Simulation summary

## tetragonal AuCuIn4 (I422)
GGA-PBEsol results
volume: 20.3 Å³/atom